Simulation summary

Ga2C4As2N2H16Se7 (#15)
functional: r²SCAN+rVV10
enthalpy of formation: -0.30 eV/atom

Al2BiSb (#115)
functional: hybrid DFT (HSE06)
calculated band gap: 1.24 eV